With rev-vdW-DF2, we obtain for the splitting of surface-bound RhF3 into surface-bound RhF2 and F on the Al/Rh-terminated (110) face of RhAl already carrying 3.0 adsorbed chlorine atoms per square nanometer (surface cell area 1.01 nm²) (remark: the saddle has no imaginary mode on a rigid slab; the saddle is mainly another motion than the bond's breaking; further bonds break past the saddle) a stretched Rh-F bond length in the TS geometry (bond breaking) of 3.94 Å, a net Bader charge of the adsorbate at the transition state of -2.25 e and a change in forward activation energy on including zero-point energy of -0.04 eV.